Sn-Bi compound SnBi (space group I-4m2), +2.4% biaxial strain parallel to (100)
functional: DFT (r2SCAN)
remark: without LO-TO splitting
highest Γ-point phonon frequency: 84 cm-1